Formula & Space group & Method & Remark & Enthalpy of mixing ΔH$_{mix}$ from the C2/m end members Ba$_{2}$CaTaO$_{6}$ and Sr$_{2}$CaTaO$_{6}$ [meV per atom] \\
\hline
monoclinic BaSrCaTaO$_{6}$ & Cm & OFR2 & doubtful: it includes the strain energy of another functional's geometry & 4.022 \\